DFT results

Q: What does harmonic transition-state theory on r2SCAN+rVV10//rev-vdW-DF2 give for MoO2Br2(a) + SiH3(a) → MoO2Br(a) + SiH3Br(a) on a Mo(111) surface (remark: the same calculation in rev-vdW-DF2 missed its lab check on barriers; only an estimate, as no saddle converged)?
A: The lg(kf/s⁻¹) at 200 °C, site-normalised, unit coverages is -12.4, the lg(kf/s⁻¹) at 300 °C, site-normalised, unit coverages is -7.7, the lg(kf/s⁻¹) at 400 °C, site-normalised, unit coverages is -4.4 and the log10 of the reverse reaction rate per site in s⁻¹ at unit coverages and 300 °C is 7.1.

Q: What does LC-ωPBE + transition-state theory with a kT/h prefactor give for a Ge dangling bond (backed by two Si and one Ge) near the interface of SiO2 on relaxed Si0.25Ge0.75(001) (1.4 Å into the Si0.25Ge0.75 from interface 1, total charge 0, reaction: Ge• + HF → Ge-F + H) (remark: one path at one site in one model; the released atom ends up bonded, not free; not checked against measurements)?
A: The log₁₀ of the forward reaction rate (s⁻¹) including zero-point energy at 125 °C is -8.0 and the log₁₀ of the forward reaction rate (s⁻¹) including zero-point energy at 400 °C is 0.8.

Task: estimate the transition-state theory on optB88-vdW//r2SCAN+rVV10 result for Mo(C6H6)2 adsorbed on a full inhibitor layer of acetylacetone (enol) (bound by Hacac → C5H7O2* + ½ H2; 3.4 per nm²), less one molecule per cell, on bare TiN(100) slab (surface cell area 1.78 nm²) (remark: not checked against measurements; a structure isn't fully relaxed; its electronic state is in doubt; with estimated vibrations).
Answer: Arrhenius desorption activation energy of the intact molecule at 250 °C 0.53 eV, log10 of the molecular desorption rate constant in s⁻¹ at 150 °C 10.1, log10 of the molecular desorption rate constant in s⁻¹ at 250 °C 11.3 and log10 of the molecular desorption rate constant in s⁻¹ at 350 °C 12.1

Q: What does a collision-limit estimate on CCSD(T)//PBE0-D3(BJ) give for the gas-phase reaction [Sc(NH2)3]2 → 2 Sc(NH2)3 (remark: not checked against measurements)?
A: The log10 of an upper bound on the high-pressure rate constant in s⁻¹ at 200 °C is -12.6, the log10 of an upper bound on the high-pressure rate constant in s⁻¹ at 300 °C is -7.2 and the log10 of an upper bound on the high-pressure rate constant in s⁻¹ at 400 °C is -3.4.

Q: What does harmonic transition-state theory on rev-vdW-DF2 give for PH2(ads) → PH(ads) + H(ads) on Al-terminated θ-phase CuAl2(001) (remark: this method missed its lab check on barriers)?
A: The log10 kf(200 °C) in s⁻¹ is 9.0, the log10 kf(300 °C) in s⁻¹ is 9.6, the log10 kf(400 °C) in s⁻¹ is 10.1 and the log10 of the reverse reaction rate per site in s⁻¹ at unit coverages and 300 °C is 5.5.

Q: What does HSE06-D3(BJ)//r2SCAN+rVV10 give for the reaction SiH2Cl2(g) + H* → SiHCl2* + H2(g) (exchange with a surface group; the two bonds swap partners) at a surface Ge atom on Ge(110):H (1.36 nm² supercell) (remark: not checked against measurements)?
A: The surface reaction barrier from the adsorbed reactant, E_act is 2.11 eV, the energy of the transition state above the separated reactants is 1.77 eV, the reverse barrier from the adsorbed products is 2.34 eV and the effective energy barrier including the desorption step (largest climb from any state to any later state) is 2.11 eV.

Task: estimate the r2SCAN+rVV10 result for the reaction O-[C3H9Si]* + HfCl4 → O-HfCl3* + [C3H9Si]Cl at a full inhibitor layer of (dimethylamino)trimethylsilane (bound by SiMe3(NMe2) + H* → SiC3H9* + C2H7N; 2.0 per nm²) on β-Si3N4(0001) with 6.0 OH/nm² and 6.0 NH/nm² (surface cell area 1.50 nm²) (remark: the slab has a lower form).
Answer: interatomic distance between the reacting silicon and chlorine atoms at the transition state 2.50 Å, interatomic distance between the reacting hafnium and oxygen atoms at the transition state 2.19 Å, interatomic distance between the reacting silicon and oxygen atoms at the transition state 2.32 Å and interatomic distance between the reacting hafnium and chlorine atoms at the transition state 2.46 Å

Task: estimate the LAK on r2SCAN geometries result for an O atom (bonded to 2 In and 1 Zn at 1.89 to 2.07 Å) in InGaZnO4 in a low-density amorphous state at 4.75 g/cm³ (quenched structure 7, no defects) (remark: such values missed their lab check; a learned potential made the glass).
Answer: nuclear quadrupole coupling constant C_Q of ¹⁷O 4.70 MHz

Task: estimate the rev-vdW-DF2 result for the reaction Ru(dmpd)* + O* → Ru(CH3C(CH)CHC(CH2)CH3)* + OH* on Ru(10-15) (dmpd: 2,4-dimethylpentadienyl).
Answer: d(C–H) at the transition state for the bond being cleaved 1.47 Å, H–O distance in the transition state, forming bond 1.19 Å, magnitude of the imaginary frequency at the transition state in the rigid-slab approximation 1379 cm⁻¹, Q_ads^TS (Bader, net) -0.93 e and ZPE difference between transition state and initial state -0.18 eV

Task: estimate the r2SCAN meta-GGA result for an O atom (neighbours Ga at 1.86 Å (which has 4 O), In at 2.13 Å (4 O), In at 2.24 Å (6 O); 2.14 Å from the defect) at an O vacancy holding one H (charge 0; as H on metal; the missing O was bonded to 1 In, 1 Ga and 2 Zn; nearest metals Ga at 1.6 Å, Zn at 1.9 Å, In at 2.6 Å, Zn at 2.6 Å and Zn at 3.6 Å) in amorphous In-Ga-Zn-O (In:Ga:Zn = 1:3:2) (remark: not checked against measurements; a learned potential made the glass; it may ionize in a larger cell; this form is never the stable one in HSE06).
Answer: ¹⁷O a_iso -66.0 MHz, principal ¹⁷O hyperfine coupling constant of smallest magnitude -48.0 MHz, ¹⁷O hyperfine coupling Ayy (intermediate-magnitude principal value) -49.0 MHz and principal ¹⁷O HFCC (largest in magnitude) -101 MHz

Q: What does ωB97M-V//r2SCAN+rVV10 give for the reaction Si-H* + SiMe3(NMe2) → Si-SiMe3* + HNMe2 (SiMe3(NMe2) = (dimethylamino)trimethylsilane) on (2×1)-reconstructed Si(100) with each dimer capped by one NH2 and one H (NH2 groups all on the same side of the row) (surface cell area 1.18 nm²) (remark: r2SCAN+rVV10 missed its lab check on barriers; a higher saddle may lie on the way; the saddle covers only part of the step)?
A: The ETS − EIS, with the adsorbed state as initial state (IS) is 1.44 eV and the saddle-point energy relative to the isolated reactants is 0.82 eV.

Q: What does HSE06 hybrid DFT give for a defect pair of the Si vacancy and a Zr-on-Si substitution in α-quartz silica (P3221) (charge -1, spin 1/2, about C1 symmetry, nucleus: O with 1 O at 1.32 Å and 1 Si at 1.71 Å, 1.32 Å from the atom with the most spin)?
A: The ¹⁷O principal hyperfine coupling constant (smallest in magnitude) is 24.6 MHz, the principal component of A(¹⁷O) with the second-largest magnitude is 28.8 MHz, the ¹⁷O HFC principal value Aii (greatest in magnitude) is -142 MHz and the core contribution to the ¹⁷O Fermi contact term is 44.1 MHz.

Task: estimate the LDA on r2SCAN+rVV10 geometries result for an antipolar o-HfO2 (010) film (Pbca, freestanding, 2 cation layers thick) (indexed with a = 10.0 Å, b = 5.2 Å, c = 5.0 Å, no adsorbates) (remark: not checked against measurements; the film left that phase as it relaxed, and what it became depends on the search).
Answer: surface excess energy per unit area relative to the parent crystal, averaged over both sides 1.564 J m-2, ΔE vs. bulk monoclinic (P21/c) 1256.8 meV per cation and absolute difference in E_vac between the top and bottom surfaces 0.00 eV

Q: What does r2SCAN meta-GGA give for a Zn atom (bonded to 4 O; 3.74 Å from the defect) at an O vacancy (charge +2; the missing O was bonded to 2 In and 1 Zn; nearest metals Zn at 2.0 Å, In at 2.4 Å, In at 2.5 Å, In at 3.4 Å and In at 3.5 Å) in amorphous In-Ga-Zn-O (In:Ga:Zn = 5:1:3) (remark: such values missed their lab check; a learned potential made the glass; the sign means little, as η is near 1)?
A: The nuclear quadrupole coupling constant C_Q of ⁶⁷Zn is 20.4 MHz and the η (EFG) is 0.92.

Task: estimate the detailed balance with unit sticking on r2SCAN+rVV10//rev-vdW-DF2 result for the Si-terminated C49-TiSi2(021) slab (cell edges a < c < b) with adsorbed CH3NH2 (remark: the same calculation in rev-vdW-DF2 missed its lab check on binding energies).
Answer: log10(kd/s⁻¹) for desorption at 200 °C 5.4, log10(kd/s⁻¹) for desorption at 300 °C 7.3 and log10(kd/s⁻¹) for desorption at 400 °C 8.5

Q: What does rev-vdW-DF2 give for Ni(cyclo[CCHCHCHCH]) adsorbed on Si-terminated NiSi2(111) (remark: some starts fell apart, so it may be short-lived)?
A: The sum of net atomic Bader charges over the adsorbate is -0.76 e, the work function shift on adsorption at 1 adsorbate per 1.15 nm² is -0.45 eV and the wavenumber of the stiffest harmonic adsorbate mode is 3151 cm⁻¹.